Calculated properties

crystal & symmetry & system & functional & remark & result & expt. \\
\hline
ZnScAlO4 & Imma, no. 74 & at the lattice parameters of ZnGaAlO4 & DFT-r2SCAN & - & mean nearest-neighbour distance 1.913 Å; average Sc-site bond length (6 nearest neighbors) 2.035 Å & - \\
rock salt KBr & - & - & DFT-HSE06 & - & computed Eg (direct) 5.456 eV & band gap 7.5 eV \\
ScInN2 & P3m1, no. 156 & (0001) in-plane biaxial strain of -1% & DFT-r2SCAN & - & strain energy Es 2.094 meV per atom; average in-plane normal stress (+ tensile, − compressive) -2.284 GPa & - \\
LuYAl2O6 & Imm2, no. 44 & - & MACE-MPA-0+D3(BJ) (machine-learned potential) & without LO-TO splitting & ω_max(Γ) 773 cm-1 & - \\